At the LDA against the same structure level, B₂O₃-II (compare: structure) shows a LDA energy above the lower-energy polymorph in the trial report of -63 meV atom⁻¹.
At the LDA against the same structure relaxed again level, willemite-II Si₃N₄ (compare: structure) shows a LDA energy above the lower-energy polymorph in the trial report of 79 meV atom⁻¹.